Calculated properties

We ran HSE on an C atom in an interstitial position near the boundary between nitrided SiO₂ and 4H-SiC polar faces (5.9 Å into the 4H-SiC from interface 1, the Si face, (0001), of 4H-SiC against nitrided SiO2, bonded to 1 C + 2 Si at charge +2, bonded to 1 C + 3 Si at charge -2) (remark: one site in one model; this method missed its lab check; includes rebonding) and found that its vertical (+1 → 0) level relative to the valence band maximum of 4H-SiC is 2.18 eV, its structural relaxation energy after vertical charging, q = +1 to q = 0 is 0.55 eV, its vertical (0 → +1) level relative to the valence band maximum of 4H-SiC is 1.13 eV, its structural relaxation energy after vertical charging, q = 0 to q = +1 is 0.51 eV and its configuration coordinate displacement ΔQ for the +1/0 transition is 5.3 amu^½ Å.